HSE03 predicts that the ordered Hf₀.₅Ti₁.₅Ga (110) surface (Pmc2₁) (9.5 Å film) has a N(E) within ~0.2 eV of E_F of 0.765 states/eV per atom. vdW-DF3-opt1 predicts that the intermetallic Ag₂Zn₂Sn (100) surface (P4/mbm) (7.8 Å film) (remark: doubtful) has a N(E) within ~0.2 eV of E_F of 0.327 states/eV per atom. DFT-LDA gives the (11-20) surface of Ca2BiS (R-3m) (8.0 Å film) (remark: doubtful) a N(E) within ~0.2 eV of E_F of 0.331 states/eV per atom. r²SCAN predicts that intermetallic Ti₅Ru₃ (P4/mmm) has a N(E) within ~0.2 eV of E_F of 0.678 states/eV per atom. HSE gives the (112̄0) face of scandium cobalt zinc germanide ScCo₂ZnGe₂ (P3̄m1) (5.9 Å film) a N(E) within ~0.2 eV of E_F of 0.523 states/eV per atom. GGA-PBEsol predicts that intermetallic ZrTi₄Co (P4/mmm) has a N(E) within ~0.2 eV of E_F of 1.029 states/eV per atom, a spin polarization around the Fermi energy of -0.49 % and a maximum local spin moment of 0.354 Bohr magnetons. GGA-PBEsol gives Hf₄CN₃ (P4/mmm) a N(E) within ~0.2 eV of E_F of 0.266 states/eV per atom, a G_Hill of 180.9 GPa, a Hill-averaged Young's modulus of 445.1 GPa, an elastic stiffness c11 of 507.7 GPa, an elastic stiffness c12 of 204.2 GPa and an elastic stiffness c13 of 110.3 GPa. r²SCAN gives the (111) surface of Cu3Sn (Pm-3m) (11.0 Å film) (remark: doubtful) a N(E) within ~0.2 eV of E_F of 0.325 states/eV per atom. GGA-PBEsol gives a (101) film of CoIn2 (about 8 Å thick) a N(E) within ~0.2 eV of E_F of 0.887 states/eV per atom. r2SCAN+SOC gives the (101̄0) face of scandium molybdenum arsenide Sc₆MoAs₂ (P6̄2m) (12.6 Å film) a N(E) within ~0.2 eV of E_F of 0.759 states/eV per atom. GGA-PBEsol gives intermetallic Y₄RuNi₃ (P4/mmm) a N(E) within ~0.2 eV of E_F of 0.521 states/eV per atom, a G_Hill of 43.03 GPa, a Hill-averaged Young's modulus of 112.9 GPa, an elastic stiffness c11 of 176.8 GPa, an elastic stiffness c12 of 59.14 GPa and an elastic stiffness c13 of 66.62 GPa. rev-vdW-DF2 gives the CsCl-type CaHg (110) surface (Pm3̄m) (13.1 Å film) a N(E) within ~0.2 eV of E_F of 0.602 states/eV per atom. rev-vdW-DF2 predicts that Hf₆CN₂ (P3̄1m) has a N(E) within ~0.2 eV of E_F of 0.856 states/eV per atom. GGA-PBEsol gives the (100) surface of SrPd2ZnAl (I-4m2) (6.3 Å film) a N(E) within ~0.2 eV of E_F of 0.507 states/eV per atom. r²SCAN predicts that the intermetallic Y₃NiZn₂Al₃ (101̄0) surface (P6̄2m) (6.0 Å film) has a N(E) within ~0.2 eV of E_F of 0.859 states/eV per atom. HSE gives the intermetallic Ru₂Rh (0001) surface (P3̄m1) (12.8 Å film) a N(E) within ~0.2 eV of E_F of 0.888 states/eV per atom. vdW-DF2 gives the (110) surface of Mg4Cu5Zn (P4/mmm) (8.7 Å film) a N(E) within ~0.2 eV of E_F of 0.369 states/eV per atom. GAM gives intermetallic TiTaMoAl (P4mm) a N(E) within ~0.2 eV of E_F of 0.542 states/eV per atom and an average band velocity magnitude at E_F of 2.975 10⁵ m/s. BEEF-vdW gives a (010) film of intermetallic Ag₅Cu (about 8 Å thick ({11-20} on the underlying hexagonal axes), with Cd for the outermost Ag) a N(E) within ~0.2 eV of E_F of 0.307 states/eV per atom. DFT-LDA predicts that the intermetallic SrPdNiGa₅ (010) surface (Imm2) (14.2 Å film) has a N(E) within ~0.2 eV of E_F of 0.420 states/eV per atom. r²SCAN predicts that the (001) surface of Sr2Ga3 (Cmcm) (10.8 Å film) has a N(E) within ~0.2 eV of E_F of 0.558 states/eV per atom. GGA-PBEsol gives the intermetallic Hf₂Pt₃Pd (110) surface (P4mm) (7.2 Å film) a N(E) within ~0.2 eV of E_F of 0.476 states/eV per atom. GGA-PBEsol gives the (110) surface of Ti2MoNi (P4/mmm) (6.6 Å film) a N(E) within ~0.2 eV of E_F of 1.208 states/eV per atom. r²SCAN gives the intermetallic MgAu₃Zn₄ (010) surface (C2/m) (3.6 Å film) (remark: doubtful) a N(E) within ~0.2 eV of E_F of 0.332 states/eV per atom.